First-principles data

Crystal & Symmetry & Method & Result \\
\hline
La2FeNiGa4 & Amm2 & PET-OMat-S (machine-learned potential) & shear modulus (Hill average) 37.71 GPa; Young's modulus (Hill average) 96.73 GPa \\
PbHfO3 & Imma & r²SCAN & lattice constant a 5.806 Å; lattice constant b 8.147 Å; lattice constant c 5.834 Å; density 10.44 g/cm³; mean distance to the nearest neighbour 2.184 Å; shortest distance from Pb to another atom 2.609 Å \\